Crystal & Case & Functional & Remark & Bader charge of Ge (ground state) [e] & Bader charge of Ge (with the core hole, counting its charge) [e] \\
\hline
bare Ge(100), with buckled dimers (p(2×2)) & surface Ge atom (bonded to 3 Ge, and to Cl of the adsorbate; 0.5 Å below the adsorbate-free surface's top heavy atom) beside reacted SiCl4 (split into Cl3Si (on Ge) and Cl (on Ge)), coverage 0.78 per nm² & r2SCAN on r2SCAN+rVV10 geometries & other products may be lower & 0.45 & 0.19 \\